Simulation summary

Calculations on a Wulff-shaped particle of brookite (Pbca) TiO2 (with water at a chemical potential of -1.0 eV from a free molecule's energy at 0 K, from bulk and surface energies alone) with PBEsol on r2SCAN+rVV10 geometries (remark: the same calculation in r2SCAN+rVV10 missed its lab check; probably wrong, as the bulk phases come out in the wrong order) yield an equivalent sphere diameter above which it is more stable than the rutile (P42/mnm) phase (at that phase's density) of 5.7 nm.